With MACE-MPA-0 (machine-learned potential), we obtain for rutile-type FeF$_{2}$ (ε$_{biax}$ = +1% in the (001) plane) an energy relative to the unstrained structure of 0.853 meV atom⁻¹ and an average in-plane normal stress (+ tensile, − compressive) of 1.034 GPa.

Calculations on In$_{2}$GaAl$_{2}$Sb$_{5}$ [Imm2] (+3% [010]/[100] shear strain) with DFT-PBE yield an energy relative to the unstrained structure of 1.585 meV atom⁻¹ and a shear stress σ$_{s}$ of 0.517 GPa.

With SevenNet-l3i5+D3(BJ) (machine-learned potential), we obtain for InY$_{2}$AlN$_{4}$ [P-4m2] (+1% [100] uniaxial strain, lateral dimensions fixed) an energy relative to the unstrained structure of 0.858 meV atom⁻¹ and an axial stress under uniaxial loading (tensile positive) of 1.825 GPa.

Calculations on a sheet of W$_{3}$S$_{4}$Se$_{2}$ (-1.2% in-plane biaxial strain) with Stillinger-Weber (force field) yield an energy relative to the unstrained structure of 4.148 meV atom⁻¹ and a mean normal membrane stress (tension positive) of -1.938 N/m.

With GFN1-xTB (tight binding), we obtain for InGaN$_{2}$ [P3m1] (uniaxially strained by -1.2% along [1-100]) an energy relative to the unstrained structure of 0.699 meV atom⁻¹ and an axial stress under uniaxial loading (tensile positive) of -1.260 GPa.

With DFT-PBEsol, we obtain for SiGe$_{7}$ [P-43m] (ε$_{biax}$ = -1.6% in the (111) plane) an energy relative to the unstrained structure of 6.603 meV atom⁻¹ and an average in-plane normal stress (+ tensile, − compressive) of -2.967 GPa.

Calculations on Ti$_{5}$Sn$_{3}$ [P6$_{3}$/mcm] (ε$_{biax}$ = -1.2% in the (0001) plane) with PET-OMat-S (machine-learned potential) yield an energy relative to the unstrained structure of 4.624 meV atom⁻¹ and an average in-plane normal stress (+ tensile, − compressive) of -3.291 GPa.

Calculations on CdHgS$_{2}$ [Cm] (+1% [100] uniaxial strain, lateral dimensions fixed) with DFT-PBEsol yield an energy relative to the unstrained structure of 0.526 meV atom⁻¹ and an axial stress under uniaxial loading (tensile positive) of 0.856 GPa.

With SevenNet-l3i5 (machine-learned potential), we obtain for cubic KTaO$_{3}$ (ε$_{biax}$ = +2% in the (001) plane) an energy relative to the unstrained structure of 14.05 meV atom⁻¹ and an average in-plane normal stress (+ tensile, − compressive) of 8.239 GPa.

With DFT-PBE, we obtain for rhombohedral BaTiO$_{3}$ (ε$_{biax}$ = -1.6% in the (10-10) plane) an energy relative to the unstrained structure of 3.838 meV atom⁻¹ and an average in-plane normal stress (+ tensile, − compressive) of -2.728 GPa.

With DFT (r2SCAN), we obtain for Cu$_{2}$ZnSnS$_{4}$ [I-42m] (ε$_{biax}$ = +2.4% in the (100) plane) an energy relative to the unstrained structure of 5.445 meV atom⁻¹ and an average in-plane normal stress (+ tensile, − compressive) of 1.882 GPa.

Calculations on Ni$_{3}$Ag$_{2}$CuSn$_{2}$ [Pm] (ε$_{biax}$ = +0.5% in the (010) plane) with MACE-MPA-0 (machine-learned potential) yield an energy relative to the unstrained structure of 0.376 meV atom⁻¹ and an average in-plane normal stress (+ tensile, − compressive) of 0.782 GPa.